formula	space group	system	theory	remark	result
Si-O bond breaking by F⁻(aq) in SiO2 modeled as a Si(OSiH3)(OH)2-OSiH3 cluster	-	no further explicit waters, etchant at 1 mol/L, associative path	ωB97M-V/C-PCM//B3LYP-D4	this method missed its lab check; the change with temperature is unreliable; with so few waters the barrier may be far off	log10 of the Eyring rate constant per bond (s⁻¹) at 80 °C and 1 M etchant 7.0
4H-SiC	P63mc	Sc on Si's site next to interstitial C, 4H polytype, charge -2, spin 1/2, on the quasi-cubic site of Si, about Cs symmetry, nucleus: Si with 4 C at 1.73 to 1.88 Å, 1.73 Å from the atom with the most spin, mean of 2 alike	r2SCAN on HSE06 geometries	the isotropic part lacks core polarization	Fermi-contact hyperfine coupling a for silicon-29 14.3 MHz; b(²⁹Si) (A∥ = a + 2b) -1.18 MHz
the reaction SiH3N(CH3)2* → SiH2N(CH3)2* + H* on Ni/Si-terminated NiSi(111) precovered with 3.5 N(CH3)2 per nm²	-	1.16 nm² cell	harmonic transition-state theory on r2SCAN+rVV10//rev-vdW-DF2	the same calculation in rev-vdW-DF2 missed its lab check on clean surfaces' barriers; an adsorbed state may be short-lived; the barrier may be far too high, as the path may not begin at the reactant's lowest pose; getting through the layer probably has a higher barrier; may be too fast, as any rise to the separated fragments isn't counted	log10 k_fwd (s⁻¹) at 200 °C 8.9; log10 k_fwd (s⁻¹) at 300 °C 9.3; log10 k_fwd (s⁻¹) at 400 °C 9.5
β-Ga2O3	C2/m	Zr on Ga's site next to a vacancy of O, on the Ga site with 6 O neighbours at a mean 2.00 Å and the O site with 3 Ga neighbours at a mean 1.87 Å, net spin 1 μB at charge +2 and 0 μB at charge +1, in a metastable form at charge +2	DFT-HSE06	one charge is never the lowest (negative U); the pair isn't bound at some charges; the host also self-traps holes; such energies were too low in their lab check	vertical emission energy for radiative capture of a hole by the defect in charge state +1 0.25 eV; vertical hole photoionization energy of the defect in charge state +2 2.99 eV